SevenNet-0 (machine-learned potential) predicts that the Mg-Y-Ni compound MgY<sub>2</sub>Ni<sub>9</sub> (space group R3m) (+0.75% equibiaxial strain in (10-10)) has an energy relative to the unstrained cell of 0.997 meV/atom and a mean in-plane stress, positive in tension of 1.518 GPa.